[DFT-r2SCAN] BaCaSn2O6 [Amm2]: mean electron mass = 0.22 electron masses
[GLLB-SC] SnGeSi2O8 [P1], -0.75% [001] uniaxial strain: mean electron mass = 0.82 electron masses
[PBE+D3(BJ)] MoAsBr [R3m]: mean electron mass = 0.46 electron masses
[PW91] ScIn3O6 [Cm]: mean electron mass = 0.23 electron masses
[DFT-PBEsol] Pb2HfTiO6 [Pmm2] (remark: doubtful): mean electron mass = 0.91 electron masses
[DFT-PBE] PbCaZr2O6 [P4/mmm]: mean electron mass = 0.66 electron masses
[LAK] Pb2ZrTiO6 [P4/mmm], external pressure of 2.5 GPa (remark: doubtful): mean electron mass = 0.86 electron masses
[mBJ] PbAl2TiO6 [P4/mmm] (remark: doubtful): mean electron mass = 1.16 electron masses
[LAK] LiNbS3 [C2/m]: mean electron mass = 0.56 electron masses
[revPBE+D3(BJ)] SnSi3O8 [C2], (001)-plane biaxial strain: -3.6%, cell clamped out of plane: mean electron mass = 0.77 electron masses
[DFT (LDA)] Y6InAlN8 [C2/m] (remark: doubtful): mean electron mass = 0.29 electron masses
[DFT-PBEsol] AlNbO4 [P21/c] (remark: doubtful): mean electron mass = 1.12 electron masses